According to r²SCAN, the Hf-Zn compound HfZn$_{3}$ (space group Cmcm) has a principal component of the electric field gradient at the hafnium site of -13.3 ×10²¹ V/m², a η of the EFG at Hf of 0.02, a magnitude of the Hf quadrupole coupling constant of 1082 MHz and a frequency of the uppermost Hf NQR line of 232 MHz.